First-principles data

Q: What does rev-vdW-DF2 give for the band of the O-H stretch of weakly hydrogen-bonded OH bonded to Si (the higher in wavenumber of 2 such; 4 modes per cell) at the reacting site after the step O-MoOCl3* + H2O → O-MoOCl2(OH)* + HCl (earlier: MoOCl4 binds at O-H and loses Cl as HCl) on Q³ α-cristobalite SiO2(101) surface (4.9 SiOH nm⁻²) (1.6 nm² cell) (remark: such values missed their lab check in r2SCAN+rVV10; the product may have lower forms)?
A: The harmonic wavenumber (intensity-weighted mean) is 3579 cm-1.